Pb5Se3Te2 (space group Immm), (010) surface, 12.5 Å film
functional: r2SCAN meta-GGA
surface energy: 0.16 J/m²